Calculated properties

At the r2SCAN level, the (100) surface of MoAl12 (Im-3, cubic) (4 Al termination above MoAl4) shows a mean in-plane tensile surface stress of 0.8 N/m. At the r²SCAN+U level, the (010) surface of AgMoF6 (P-1, triclinic) (F termination above 2 F) shows a mean in-plane tensile surface stress of 0.1 N/m.